Simulation summary

Q: What does DFT-HSE06 give for MgY3 in Pm-3m?
A: The density of states within about 0.2 eV of the Fermi level is 1.050 states/eV per atom and the mean Fermi velocity is 2.880 10⁵ m/s.